β-hafnium nitride bromide | r2SCAN+rVV10 | convex hull distance ΔE$_{hull}$: 0.0 meV per atom | cohesive energy E$_c$: 6.27 eV atom⁻¹ | volumetric mass density: 8.23 g/cm³ | formation energy with SOC: -1.941 eV atom⁻¹
MoCr$_2$MnAl$_2$ (P4mm), (001) slab, Al termination above Mn | r2SCAN | vacuum work function: 4.15 eV
Mg$_3$Pd$_4$In (I4/mmm), (114) slab, Mg$_3$Pd$_4$In termination above Mg$_3$Pd$_4$In | r2SCAN | half the trace of the surface stress tensor (tensile positive): 1.7 N/m
Lu2Ge2O7 (P41212), neutral O vacancy, site 4a at 0.8 0.8 0, O-rich | r2SCAN | defect formation enthalpy ΔH$_f$: 3.70 eV
beta-gallium sesquioxide, N–Be complex (N$_{O}$–Be$_{Ga}$) | HSE06 | binding energy E$_b$ ((Be$_{Ga}$-N$_{O}$)$^{-1}$ formed from Be$_{Ga}^{-1}$ + N$_{O}^{0}$, > 0 is attractive): -0.10 eV | binding energy E$_b$ ((Be$_{Ga}$-N$_{O}$)$^{-2}$ formed from Be$_{Ga}^{-1}$ + N$_{O}^{-1}$, > 0 is attractive): -0.95 eV
Zr$_2$Nb$_2$C$_3$ (C2/m), (20$\bar{1}$) slab, Zr termination above C | r2SCAN | half the trace of the surface stress tensor (tensile positive): -1.3 N/m
CaZnO$_2$ (Pna2$_1$) | r2SCAN with HSE06 band edges (remark: only lower bounds) | p-type pinning energy E$_{pin}$(p) − E$_{VBM}$: 0.39 eV | depth of the n-type pinning level below E$_C$: -0.18 eV
YAM (yttrium aluminium monoclinic), H at an interstitial site (H$_{i}$) | r2SCAN with HSE06 band edges (remark: further charges may be stable) | transition level (−1/+1) above E$_v$: 3.86 eV | transition level (−1/+1) below E$_c$: 2.18 eV
W$_{0.738}$Mo$_{0.262}$S$_2$ (P6$_3$/mmc), random mixed crystal | r2SCAN+rVV10 | formation enthalpy: -0.94 eV atom⁻¹
KBaFeO$_3$ (Cmce), (001) slab, O termination above Ba, from the bulk band edges | r2SCAN+U | electron affinity: 1.05 eV
zirconium(IV) fluoride (ZrF$_4$) (P2$_1$/c), Sb-for-Zr substitution (Sb$_{Zr}$) | HSE06 | transition level (−1/+1) above E$_v$: 4.31 eV | transition level (−1/+1) below E$_c$: 3.53 eV
Al$_2$MoO$_6$ (P4$_2$/mnm), (100) slab, 3 O termination above Al$_2$Mo, from the bulk band edges | HSE06 | electron affinity: 6.78 eV
perovskite CaZrS3 (Pnma), Ni on Zr's site | HSE06 (remark: further charges may be stable) | double acceptor level (−2/−1) above E$_v$: 0.21 eV | double acceptor level (−2/−1) below E$_c$: 1.81 eV
stannite Cu2CdSnS4 (I-42m), neutral Cu vacancy, Cu-rich | r2SCAN | defect formation enthalpy ΔH$_f$: 0.65 eV
ZnSn(Sb$_{0.625}$P$_{0.375}$)$_2$ (I$\bar{4}$2d), random mixed crystal | HSE06 | computed band-gap energy (incl. SOC): 0.34 eV | computed E$_g$ bowing factor: 2.30 eV
Li3Sr3Ni4N4 (Immm) | r2SCAN | net magnetic moment μ: 0.00 Bohr magnetons per atom